First-principles data

Q: What does HSE06 hybrid DFT give for Pb2Cd2BeSe5 in Cm?
A: The mean distance from the Be site to its 4 nearest neighbours is 2.290 Å.

Q: What does HSE06 hybrid DFT give for Be2HgZnS4 in Cm?
A: The mean distance from the Be site to its 4 nearest neighbours is 2.189 Å.

Task: estimate the HSE06 hybrid DFT result for Cd2HgBeTe4 in Cm.
Answer: mean distance from the Be site to its 4 nearest neighbours 2.521 Å

Task: estimate the DFT (PBEsol) result for Hg3BeTeSe3 in Cm.
Answer: mean distance from the Be site to its 4 nearest neighbours 2.378 Å